When a surface O atom (bonded to 2 Hf, and to Al of the adsorbate; level with the adsorbate-free surface's top heavy atom) beside intact adsorbed AlMe2Cl on pristine monoclinic HfO2(-111) (0.76 nm⁻² coverage) is calculated with r2SCAN on r2SCAN+rVV10 geometries, the O Bader charge (ground state) is -1.45 e and the net Bader charge of the core-ionized oxygen atom, core-hole charge included is -0.85 e.